Computed values

DFT-PBEsol run on Ir7Pd2 (P-31m) finished: V/N = 14 Å³/atom
DFT-HSE06 run on Fe3B (triiron boride) (I-42m, no. 121), -3.6% biaxial strain in the (100) plane finished: computed bandgap energy = 0.0 eV
DFT-r2SCAN run on Cu2GeS3 (copper germanium sulfide) (Imm2, no. 44), +1.5% biaxial strain in the (001) plane finished: maximum distance from Cu to its first-shell neighbors = 2.317 angstrom
AM05 run on Rh2Al3 (Fddd, no. 70) finished: D(E) averaged from about 0.2 eV below to about 0.2 eV above E_F = 0.266 states/eV per atom